With PBE0@PBE, we obtain for magnesium telluride (space group Imm2) (with +0.5% equibiaxial strain applied parallel to (110)) a calculated widest gap near the Fermi level of 3.931 eV and a calculated gap between filled and empty levels of 3.931 eV. Experimentally, unstrained MgTe (phase not stated) has a band gap of 3.49 eV. With WC, we obtain for Cd₄HgTe₅ (space group Cm) a hole mass (harmonic mean over directions) of 0.085 m_e. With r²SCAN, we obtain for neutral palladium on the nickel site in Ni₄PdSc (space group F4̄3m) (24 atoms/cell) a mean outward shift of the defect site's first shell of neighbours of 0.064 Å and a largest shift of a host atom of 0.079 Å. Calculations on AgCo₃ (space group Pmmn) with WC (remark: doubtful: it includes the strain energy of another functional's geometry) yield a formation energy of 0.35 eV per atom. With r²SCAN+SOC, we obtain for As substituting for P in Y2PTe (space group R-3m) (14.3% As) a density of states within about 0.4 eV of the Fermi level of 0.351 states/eV per atom. With PBEsol, we obtain for the (101) face of Mn₅Nb₄Zr (space group P4/mmm) (6.0 Å thick film) a work function of 3.92 eV. With PET-OMAD-S (machine-learned potential), we obtain for Cd₃PbSSeTe₂ (space group Fmmm) a highest zone-centre vibration of the computed cell of 198.7 cm⁻¹. With r²SCAN, we obtain for the (110) surface of ScNi (space group Pm-3m) (4.4 Å film) a mean distance to the nearest neighbour of 2.489 Å, a distance between the film's outermost nuclei of 2.362 Å and a shortest distance between two atoms of 2.489 Å. Calculations on antimony substituting for selenium in S₂SeTeZn₄ (space group I4̄) (1 in every 5 substituted) with HSE06 yield a calculated widest gap near the Fermi level of 1.295 eV, a calculated gap between filled and empty levels of 0.820 eV, a net spin moment of the cell of 1 μB and a largest spin moment on one atom of 0.272 μB. With HSEsol, we obtain for the (100) face of AsLaNRu (space group P4/nmm) (6.1 Å thick film) a calculated band gap of 0.00 eV. Calculations on chlorine substituting for oxygen (4-fold site) in BaBiCaCuO₅ (space group P4mm) (1 in every 20 substituted) with r²SCAN+D3(BJ)-ATM (remark: doubtful: it includes the strain energy of another functional's geometry) yield a substitution energy of 1.53 eV. With HSE06, we obtain for the (100) face of PtZn₃ (space group I4/mmm) (7.5 Å thick film) (remark: doubtful) a work function of 4.40 eV. With vdW-DF-C09, we obtain for CdPb₂Se₃ (space group P3̄m1) a hole mass (harmonic mean over directions) of 0.360 m_e. With SCAN, we obtain for MgMn₅O₈ (space group I4̄m2) (remark: not the ground state) a largest spin moment on one atom of 4.433 μB. With MACE-MPA-0 (machine-learned potential), we obtain for La₄PdRh₃ (space group Cm) a transverse speed of sound in a polycrystal of 1.495 km/s and an elastic Debye temperature of 173.1 K. With LDA, we obtain for PdSi₂Zr₂ (space group Immm) (remark: doubtful: it includes the strain energy of another functional's geometry) a formation energy of -1.01 eV per atom. With r²SCAN, we obtain for RhSi₂Y₂ (space group C2/m) a formation energy of -1.04 eV per atom. Calculations on Al₂B₄FeMn₃ (space group Cm) with MVS yield a net magnetic moment of 0.72 μB per atom. Calculations on manganese substituting for tantalum in Ba₂LaO₆Ta (space group C2/m) (1 in every 4 substituted) with TASK yield a calculated widest gap near the Fermi level of 2.413 eV and a calculated gap between filled and empty levels of 0.022 eV. With optPBE-vdW, we obtain for neutral zinc on the silver site in Ag₂Mg₃Y₃Zn (space group P31m) (pure-element reservoirs, 27-atom supercell) (remark: doubtful: it includes the strain energy of another functional's geometry) a formation energy of -0.02 eV. With r²SCAN+rVV10, we obtain for the (110) face of AlCuNiZn (space group P4mm) (4.1 Å thick film) a surface energy of 1.76 J/m². With PBEsol, we obtain for a neutral vacant zinc site in La₂O₂Zn (space group I4/mmm) (25 atoms/cell) a density of states within about 0.4 eV of the Fermi level of 0.584 states/eV per atom. Calculations on the (101̄0) face of Mo₅Ta (space group P3̄m1) (15.5 Å thick film) with PBEsol yield a work function of 4.14 eV. With r²SCAN+rVV10, we obtain for bcc elemental tantalum a density of states within about 0.4 eV of the Fermi level of 1.244 states/eV per atom. Calculations on a neutral Co vacancy (next to 8 Co, 2 Nb and 2 Ti) in TiTaNbCo9 (space group Amm2) (24-atom cell, from the pure elements) with PBEsol (remark: doubtful: the cells may differ in a second way, such as a distortion that only some of them made, so their differences needn't come from the stated change) yield a formation energy of 2.19 eV. With PET-OMAD-S (machine-learned potential), we obtain for AsAuCs₅P (space group R3m) a shear modulus (Hill average) of 6.76 GPa, a Young's modulus (Hill average) of 18.01 GPa, a highest zone-centre vibration of the computed cell of 296.4 cm⁻¹, an energy of mixing from Cs5AuAs2 and Cs5AuP2 in the R-3m structure of -0.195 meV/atom, a Poisson's ratio (Hill average) of 0.332 and a longitudinal speed of sound in a polycrystal of 2.222 km/s. Calculations on titanium substituting for antimony in a sheet of Cu₂S₅Sb₂ (1 in every 8 substituted) with HISS+SOC (remark: doubtful) yield a work function of 6.66 eV. With r²SCAN, we obtain for the (110) surface of Ag2GeS2Se (space group Cmc21) (12.0 Å film) a calculated smallest direct gap of 1.377 eV. Calculations on AuGaSrZn₂ (space group I4mm) with r²SCAN yield a density of states within about 0.4 eV of the Fermi level of 0.434 states/eV per atom. Calculations on the (010) surface of MoIr5 (space group C2/m) (7.7 Å film) with r²SCAN yield a density of states within about 0.2 eV of the Fermi level of 1.032 states/eV per atom. With r²SCAN, we obtain for GePtTe (space group Pca2₁) a lattice constant a of 6.291 Å, a lattice constant b of 6.342 Å, a lattice constant c of 6.277 Å, a density of 10.48 g/cm³, a mean distance to the nearest neighbour of 2.565 Å and a shortest distance between two atoms of 2.511 Å. With r²SCAN, we obtain for a neutral vacant nitrogen site (next to 1 Ge) in GeN₈Si₂Sn₃ (space group R3m) (28 atoms/cell) a largest shift of a host atom of 0.103 Å.